DFT results

Ra5GeBr5 in C2/m by r2SCAN+rVV10 -> Fermi-level DOS projected onto Ra 6d orbitals (per eV per Ra atom) 0.62, Fermi-level DOS projected onto Ge 4s orbitals (per eV per Ge atom) 0.019, Fermi-level DOS projected onto Ge 4p orbitals (per eV per Ge atom) 0.072, Fermi-level DOS projected onto Br 4p orbitals (per eV per Br atom) 0.021
La2Pd4Ge3P in P-4m2 by r2SCAN -> Fermi-level DOS projected onto La 5d orbitals (per eV per La atom) 0.80, Fermi-level DOS projected onto La 4f orbitals (per eV per La atom) 0.11, Fermi-level DOS projected onto Pd 4d orbitals (per eV per Pd atom) 0.35, Fermi-level DOS projected onto Ge 4s orbitals (per eV per Ge atom) 0.078, Fermi-level DOS projected onto Ge 4p orbitals (per eV per Ge atom) 0.57, Fermi-level DOS projected onto P 3p orbitals (per eV per P atom) 0.37
La3 Rh7 Zn2 in R3̄m by r2SCAN -> Fermi-level DOS projected onto La 5d orbitals (per eV per La atom) 0.26, Fermi-level DOS projected onto La 4f orbitals (per eV per La atom) 0.047, Fermi-level DOS projected onto Rh 4d orbitals (per eV per Rh atom) 0.53, Fermi-level DOS projected onto Zn 3d orbitals (per eV per Zn atom) 0.014
Rh1 Ti1 Zn1 in P3̄m1 by r2SCAN -> Fermi-level DOS projected onto Ti 3d orbitals (per eV per Ti atom) 0.59, Fermi-level DOS projected onto Rh 4d orbitals (per eV per Rh atom) 0.43, Fermi-level DOS projected onto Zn 3d orbitals (per eV per Zn atom) 0.006
Cu15Si4-type Li₁₅Ge₄ by r2SCAN -> Fermi-level DOS projected onto Ge 4s orbitals (per eV per Ge atom) 0.005, Fermi-level DOS projected onto Ge 4p orbitals (per eV per Ge atom) 1.36
Hf2 Sc1 Ti1 Zr4 in P4/mmm by r2SCAN -> Fermi-level DOS projected onto Sc 3d orbitals (per eV per Sc atom) 1.04, Fermi-level DOS projected onto Hf 5d orbitals (per eV per Hf atom) 1.09, Fermi-level DOS projected onto Zr 4d orbitals (per eV per Zr atom) 1.31, Fermi-level DOS projected onto Ti 3d orbitals (per eV per Ti atom) 1.69
Fe5Rh4Ir in P4/mmm by r2SCAN -> Fermi-level DOS projected onto Fe 3d orbitals (per eV per Fe atom) 1.29, Fermi-level DOS projected onto Rh 4d orbitals (per eV per Rh atom) 0.27, Fermi-level DOS projected onto Ir 5d orbitals (per eV per Ir atom) 0.23
Ba3 Ir2 Zn1 in P2₁/c by r2SCAN -> Fermi-level DOS projected onto Ba 5d orbitals (per eV per Ba atom) 0.33, Fermi-level DOS projected onto Ir 5d orbitals (per eV per Ir atom) 0.40, Fermi-level DOS projected onto Zn 3d orbitals (per eV per Zn atom) 0.019
Cu1 Hf1 Si1 in I4/mmm by r2SCAN -> Fermi-level DOS projected onto Hf 5d orbitals (per eV per Hf atom) 0.51, Fermi-level DOS projected onto Cu 3d orbitals (per eV per Cu atom) 0.093, Fermi-level DOS projected onto Si 3p orbitals (per eV per Si atom) 0.13
Pd1 Si2 Zr2 in C2/m by r2SCAN -> Fermi-level DOS projected onto Zr 4d orbitals (per eV per Zr atom) 0.75, Fermi-level DOS projected onto Pd 4d orbitals (per eV per Pd atom) 0.18, Fermi-level DOS projected onto Si 3p orbitals (per eV per Si atom) 0.13
B1 Ca1 N1 Rh1 in P4/nmm by r2SCAN -> Fermi-level DOS projected onto Ca 3d orbitals (per eV per Ca atom) 0.036, Fermi-level DOS projected onto Rh 4d orbitals (per eV per Rh atom) 0.67, Fermi-level DOS projected onto B 2p orbitals (per eV per B atom) 0.074, Fermi-level DOS projected onto N 2p orbitals (per eV per N atom) 0.071
Au3 Sn1 Sr3 in C2/m by r2SCAN -> Fermi-level DOS projected onto Sr 4d orbitals (per eV per Sr atom) 0.48, Fermi-level DOS projected onto Au 5d orbitals (per eV per Au atom) 0.062, Fermi-level DOS projected onto Sn 5s orbitals (per eV per Sn atom) 0.044, Fermi-level DOS projected onto Sn 5p orbitals (per eV per Sn atom) 0.82
Ca3Cu4Zn4 in I-43m by r2SCAN -> Fermi-level DOS projected onto Ca 3d orbitals (per eV per Ca atom) 0.38, Fermi-level DOS projected onto Cu 3d orbitals (per eV per Cu atom) 0.070, Fermi-level DOS projected onto Zn 3d orbitals (per eV per Zn atom) 0.005
Cu1 Hf2 Si1 in P2₁/m by r2SCAN -> Fermi-level DOS projected onto Hf 5d orbitals (per eV per Hf atom) 1.09, Fermi-level DOS projected onto Cu 3d orbitals (per eV per Cu atom) 0.21, Fermi-level DOS projected onto Si 3p orbitals (per eV per Si atom) 0.19
Mo1 Pt1 Rh6 in P4/mmm by r2SCAN -> Fermi-level DOS projected onto Mo 4d orbitals (per eV per Mo atom) 0.64, Fermi-level DOS projected onto Rh 4d orbitals (per eV per Rh atom) 0.97, Fermi-level DOS projected onto Pt 5d orbitals (per eV per Pt atom) 1.07
Ni9 Rh1 V2 in P4/mmm by r2SCAN -> Fermi-level DOS projected onto V 3d orbitals (per eV per V atom) 0.74, Fermi-level DOS projected onto Ni 3d orbitals (per eV per Ni atom) 0.44, Fermi-level DOS projected onto Rh 4d orbitals (per eV per Rh atom) 1.70